Computed values

Formula, Space group, Functional, Cell volume per atom [Å^3/atom]
Ru8Ag8O27, "P-4m2, No. 115", r2SCAN, 12.0